Ba2LaSbO6 [C2/m], (010) surface, 12.1 Å film / PBE+D3(BJ) / calculated band gap: 2.32 eV
aluminum phosphate [P2$_1$], (001) face, film thickness 4.5 Å / PBE0@PBE / calculated band gap: 8.15 eV [experiment: bulk AlPO4 (phase not stated): optical gap 8.1 eV]
CdS$_2$Zn [R3m], (11$\bar{2}$0) face, film thickness 6.0 Å / HSE06@PBE / calculated band gap: 2.99 eV
beta-silicon nitride, (0001) face, film thickness 7.3 Å / LAK / calculated band gap: 2.41 eV [experiment: bulk Si3N4 (amorphous): band gap 5.0 eV (298 K)]
N$_3$Nb$_2$Ta [P$\bar{6}$m2], (11$\bar{2}$0) face, film thickness 7.3 Å / DFT (PBEsol) / calculated band gap: 0.00 eV
TiCu [P-6m2] / BLYP / calculated band gap: 0.00 eV
sphalerite-type cadmium telluride / PBE0@PBE / calculated band gap: 1.99 eV [experiment: band gap 1.45 eV (bulk)]
MoS$_4$W, 2D sheet / HSEsol (remark: doubtful: the step to a band edge, which was taken from another method's bands, may not hold here) / calculated band gap: 0.26 eV